| crystal | symmetry | system | functional | isomer shift against InSb (Sb) [mm/s] | quadrupole coupling (Sb) [mm/s] | field gradient Vzz (Sb) [×10²¹ V/m²] | field gradient's asymmetry (Sb) |
|---|---|---|---|---|---|---|---|
| GaSbO4 | I41md | Mössbauer hyperfine parameters of 121Sb | r²SCAN | 8.35 | -2.95 | 6.73 | 0.81 |
| NpSbSe4 | C2/m | Mössbauer hyperfine parameters of 121Sb | r²SCAN+rVV10 | -4.08 | -1.58 | 3.61 | 0.77 |
| SnInSb | P3m1 | Mössbauer hyperfine parameters of 121Sb | r²SCAN+rVV10 | -0.82 | -1.09 | 2.48 | 0.00 |
| ZnMnSb | P21/m | Mössbauer hyperfine parameters of 121Sb | r²SCAN | 0.31 | 4.17 | -9.51 | 0.83 |
| AgNiSb2 | P-3m1 | Mössbauer hyperfine parameters of 121Sb | r²SCAN | -0.93 | -2.60 | 5.92 | 0.00 |
| ScBa3Sb2O9 | P-3m1 | Mössbauer hyperfine parameters of 121Sb | r²SCAN | 2.65 | 1.78 | -4.06 | 0.00 |
| NbPd6Sb | P4/mmm | 121Sb Mössbauer spectrum | r²SCAN | 1.18 | -0.55 | 1.26 | 0.00 |
| SnTi4SbN2 | P-6m2 | Mössbauer hyperfine parameters of 121Sb | r²SCAN | 0.24 | 9.24 | -21.1 | 0.00 |
| Ag2SbTe2Se | Cmc21 | Mössbauer hyperfine parameters of 121Sb | r²SCAN+rVV10 | -4.27 | 6.84 | -15.6 | 0.06 |
| MnPd4Sb | C2/m | 121Sb Mössbauer spectrum | r²SCAN | 1.97 | -1.64 | 3.73 | 0.39 |
| β-AgMgSb | P4/nmm | Mössbauer hyperfine parameters of 121Sb | r²SCAN | 0.57 | -2.69 | 6.14 | 0.00 |
| AlSrSb | Pnma | Mössbauer hyperfine parameters of 121Sb | r²SCAN+rVV10 | 1.13 | -10.43 | 23.8 | 0.35 |